| formula | space group | functional | remark | ΔE_mix vs. P3m1 LiAcSbH and P3m1 NaAcSbH [meV atom⁻¹] |
|---|---|---|---|---|
| NaLi2Ac3Sb3H3 | R3, #146 | HSE06 | doubtful: it includes the strain energy of another functional's geometry | 2.334 |